Simulation summary

Q: What does HSE06 give for Ga<sub>4</sub>P<sub>2</sub>AsSb in Pm, monoclinic?
A: The calculated maximum gap around the Fermi energy is 0.674 eV and the calculated electronic gap between occupied and empty levels is 0.674 eV.

Task: estimate the HISS result for a (010)-oriented magnesium orthogermanate surface in Pbam, orthorhombic (18.0 Å slab).
Answer: calculated band gap 6.20 eV
Measurements on Mg2GeO4 (spinel, Fd-3m) find an optical gap of 5.1 eV (film, spectroscopic ellipsometry).